DFT results

crystal & space group & system & method & result \\
\hline
C8H21NO4Se & P-1 & on the lattice of C8H21NO4S & HISS+SOC & computed bandgap 6.9 eV \\
ZrTiSe3Te & Cm & -3% biaxial strain in the (100) plane & HSE06 & density of states within about 0.2 eV of the Fermi energy 0.125 states/eV per atom \\
Pd$_3$Cu$_2$AgIn$_2$ & R3m & - & SevenNet-0 (machine-learned potential) & volume per atom 16 Å^3/atom \\
Mn$_2$Rh$_3$Ge & P$\bar{3}$m1 & - & r2SCAN & polycrystalline longitudinal elastic wave velocity v$_l$ 5.734 km/s; speed of sound (shear waves, polycrystal) 3.128 km/s; elastic Debye temperature θ$_D$ 433.1 K \\